Computed values

r2SCAN+rVV10 gives Bi5SSr8 in No. 82 a principal component of the electric field gradient at the sulfur site of 2.06 ×10²¹ V/m², a quadrupole asymmetry parameter for sulfur of 0.00, an absolute value of eQV_zz/h at the sulfur nucleus of 3.46 MHz and a highest ν_NQR(S) of 1.73 MHz.

r2SCAN meta-GGA gives Sr2Pd4CuSn3 in P-4m2 a formation energy per atom of -0.64 eV atom⁻¹.

r2SCAN shifted to the HSE06 gap predicts that AcAl3O7Sr in No. 35 has a long-wavelength refractive index of 1.72, an electronic part of the relative permittivity (εel) of 2.95, a real refractive index (589 nm) of 1.73, a long-wavelength birefringence of 0.017, a birefringence (λ = 589 nm) of 0.018 and an Abbe coefficient of 58.

r2SCAN meta-GGA gives B4Co4Tb in No. 137 a distance between nearest boron atoms of 1.75 Å, a distance between the nearest cobalt and boron atoms of 2.04 Å and a distance between the nearest terbium and cobalt atoms of 2.82 Å.

r2SCAN+rVV10 gives Ca2Ga2O2Se3 in No. 164 an ab-plane effective electron mass of 0.15 m_0 and a me* along c of 0.94 m_0.

r2SCAN+U predicts that CuLa5Ni4O20Sr5 in No. 1 has a distance between the nearest nickel and oxygen atoms of 1.87 Å, a distance between the nearest copper and oxygen atoms of 1.92 Å, a distance between the nearest lanthanum and oxygen atoms of 2.38 Å and a distance between the nearest strontium and oxygen atoms of 2.45 Å.

r2SCAN meta-GGA predicts that Sm3ReO7 in Amm2 has a shear elastic modulus of 67.3 GPa, an elastic modulus (E) of 173 GPa, a Poisson coefficient of 0.28, a mass density of 8.25 g/cm³, a bulk modulus B of 121 GPa and an elastic anisotropy (universal index) of 0.67.

r2SCAN meta-GGA predicts that InRu4Sb12 in No. 204 has an unscreened Drude plasma frequency ħω_p of 2.00 eV, an energy of the lowest-lying plasmon of 16.02 eV, an absorptance averaged over the solar spectrum in the opaque limit of 51 %, a visible light transmittance of a 10 nm film of 19 % and an average interband ε₂ between 800 and 2500 nm of 19.